First-principles data

## Bi₄V₂O₁₁ (space group P1)
r2SCAN+rVV10 results
elastic stiffness constant C11: 65.5 GPa
elastic stiffness constant C12: 15.7 GPa
elastic stiffness constant C13: 24.3 GPa
elastic stiffness constant C22: 67.9 GPa
elastic stiffness constant C23: 18.0 GPa
elastic stiffness constant C33: 48.5 GPa

## HfCo₅ (space group P6/mmm)
r2SCAN meta-GGA results
imaginary part of the dielectric constant due to interband transitions at 0.5 eV: 102
imaginary part of the dielectric constant due to interband transitions at 0.75 eV: 70
imaginary part of the dielectric constant due to interband transitions at 1 eV: 48
imaginary part of the dielectric constant due to interband transitions at 1.25 eV: 37
imaginary part of the dielectric constant due to interband transitions at 1.5 eV: 27
imaginary part of the dielectric constant due to interband transitions at 2 eV: 24

## Zn₂AuTe₃ (space group Cc)
r2SCAN+rVV10 results
average partial charge on zinc by Bader partitioning: 0.55 e
average partial charge on gold by Bader partitioning: -0.24 e
average partial charge on tellurium by Bader partitioning: -0.29 e

## CaPdPt (space group Imma)
r2SCAN meta-GGA results
Ca 3d projected DOS at the Fermi level (states/eV per Ca atom): 0.20
Pd 4d projected DOS at the Fermi level (states/eV per Pd atom): 0.54
Pt 5d projected DOS at the Fermi level (states/eV per Pt atom): 0.59

## Y₆InSe₃S₂ (space group C2/m)
r2SCAN meta-GGA results
mean atomic volume: 24 Å³ per atom

## La₄Ni₂Sn₅ (space group C2/m)
r2SCAN meta-GGA results
average imaginary part of the interband relative permittivity (800–2500 nm): 25

## LiCa2TcN4 (space group Pmn21)
HSE06 hybrid DFT results
calculated band gap: 3.2 eV

## Y₂RuAu (space group Fm3̄m)
r2SCAN meta-GGA results
heat of formation: -0.6 eV/atom

## YGaAl₂ (space group Cmcm)
r2SCAN meta-GGA results
principal EFG component V_zz at the Y site: 0.63 ×10²¹ V/m²
asymmetry parameter η of the Y EFG tensor: 0.55
principal EFG component V_zz at the Ga site: 7.28 ×10²¹ V/m²
asymmetry parameter η of the Ga EFG tensor: 0.29
abs(C_Q) for Ga: 30.1 MHz
position of the highest-frequency peak in the gallium NQR spectrum: 15.3 MHz

## Ca₁₂Ag₆Al (space group Im3̄)
r2SCAN meta-GGA results
Ca 3d projected DOS at the Fermi level (states/eV per Ca atom): 0.61
Ag 4d projected DOS at the Fermi level (states/eV per Ag atom): 0.021
Al 3p projected DOS at the Fermi level (states/eV per Al atom): 1.01

## Tb₇RuI₁₂ (space group R3̄)
r2SCAN+rVV10 results
remark: 4f levels left out
calculated band gap including spin-orbit coupling: 0.00 eV

## Y2MnS4 (space group Cmc21)
r2SCAN meta-GGA results
mean atomic volume: 22 Å³ per atom

## La4InGa (space group C2/m)
r2SCAN meta-GGA results
total magnetic moment per atom: 0.0 Bohr magnetons per atom

## HfHSeBr (space group R3m)
r2SCAN + SOC results
VB spin splitting: 220 meV
SOC-induced conduction-band spin splitting: 110 meV

## Ag7Al3 (space group C2/m)
r2SCAN meta-GGA results
density of states at the Fermi energy: 0.26 per eV per atom

## ZrNbSn (space group I4/mmm)
r2SCAN meta-GGA results
R(450 nm): 50 %
R(550 nm): 53 %
R(633 nm): 58 %
R(650 nm): 58 %

## TbNi₄Si (space group Cmmm)
r2SCAN meta-GGA results
number of electrons in occupied 5d states per Tb atom: 2.4
centroid of the occupied Tb 5d PDOS (E_F = 0): -2.97 eV
number of electrons in occupied 3d states per Ni atom: 8.9
centroid of the occupied Ni 3d PDOS (E_F = 0): -2.06 eV
number of electrons in occupied 3p states per Si atom: 3.1
centroid of the occupied Si 3p PDOS (E_F = 0): -4.39 eV

## ZnIBr₂ (space group P1)
r2SCAN+rVV10 results
effective mass of holes at 22° to the bc-plane normal: 1.4 m0
m*_h (10° off [011̄]): 2.0 m0
m*_h (13° off [111]): 28 m0

## LaAu₅S₄ (space group P1̄)
r2SCAN meta-GGA results
r²SCAN bandgap excluding SOC: 1.16 eV

## La₂Ir₂Ge₂C (space group C2/m)
HSE06 hybrid DFT results
calculated band gap: 0.0 eV

## Hf3Pd4Si4 (space group Immm)
r2SCAN meta-GGA results
bulk modulus: 182 GPa

## Y2MgInC (space group P4/mmm)
r2SCAN meta-GGA results
density of states at the Fermi energy: 0.60 per eV per atom

## ScPtGaAl (space group C2/m)
r2SCAN meta-GGA results
elastic stiffness constant C46: 2.2 GPa

## YCu5Al7 (space group Imm2)
r2SCAN meta-GGA results
mean atomic volume: 15 Å³ per atom